Computed values

Calculations on CsCl-type iron rhodium with r²SCAN yield a magnetic moment of 2.20 Bohr magnetons per atom. In experiments on it, the saturation moment per atom is 1.85 μB (CsCl-type, polycrystal, 52.0 at.% Rh; high-temperature ferromagnetic phase, extrapolated to 0 K, magnetization). Calculations on Cr2SeO5 in C2/m with PBE+U yield a magnetic moment of 0.00 Bohr magnetons per atom. With PBEsol, we obtain for tetragonal MgReS6Sr2 in I4/m a magnetic moment of 0.02 Bohr magnetons per atom. Calculations on MnS in P63/mmc (-2.4% uniaxial strain along [0001]) with PBE yield a magnetic moment of 0.00 Bohr magnetons per atom. With PBEsol, we obtain for orthorhombic CoFeMn2 in Immm (+1.6% biaxial strain in the (001) plane) (remark: doubtful) a magnetic moment of 1.67 Bohr magnetons per atom. With r²SCAN, we obtain for triclinic Co3K2O5Rb2 in P-1 a magnetic moment of 0.00 Bohr magnetons per atom. With WC, we obtain for monoclinic FeRbTe2 in C2/c a magnetic moment of 0.00 Bohr magnetons per atom. With PBE, we obtain for tetragonal AlBi2O6Ru in P4/mmm a magnetic moment of 0.10 Bohr magnetons per atom. With PBE, we obtain for orthorhombic CeGd3O4 in Amm2 (at 5 GPa) a magnetic moment of 3.04 Bohr magnetons per atom. With RPBE, we obtain for rhombohedral CaF2I2Mn in R-3m (on the lattice of CaHgF2I2) a magnetic moment of 0.83 Bohr magnetons per atom. With PBE+U, we obtain for monoclinic Cr2O10TlV2 in C2/m a magnetic moment of 0.20 Bohr magnetons per atom. Calculations on trigonal FeNiPt2 in P3m1 with LDA yield a magnetic moment of 0.97 Bohr magnetons per atom. With PBE+U, we obtain for Mn2FeV2O8 in Cmce a magnetic moment of 0.00 Bohr magnetons per atom. Calculations on trigonal Cr2Mo4O17Tl in P-3m1 with PBE+U yield a magnetic moment of 0.12 Bohr magnetons per atom. With PBEsol, we obtain for L10 CoNi a magnetic moment of 1.14 Bohr magnetons per atom. In the lab, Co0.5Ni0.5 (alloy, fcc, Fm-3m) shows a saturation moment per atom of 1.173 μB (298 K). With rev-vdW-DF2, we obtain for cubic MoNiSi in F-43m a magnetic moment of 0.42 Bohr magnetons per atom.